1. bare Co(0001), reaction Hf(NMe2)4 → Hf(NMe2)3* + NMe2* (Hf(NMe2)4 = tetrakis(dimethylamido)hafnium) at a full inhibitor layer of acetylacetone (enol) (bound by Hacac → C5H7O2* + ½ H2; 2.7 per nm²), less one molecule per cell,, 1.47 nm² cell: r2SCAN+rVV10 (remark: not checked against measurements; the inhibitors move aside, over an unknown barrier) reaction energy from the separated reactants to the adsorbed products -0.81 eV
2. reaction chain-C6* → CCCC* + C2* on Si-terminated tetragonal MoSi2(112), chain-C6: a chain of bare carbon atoms: rev-vdW-DF2 (remark: not checked against measurements) reaction energy at infinite separation of the adsorbed species 1.23 eV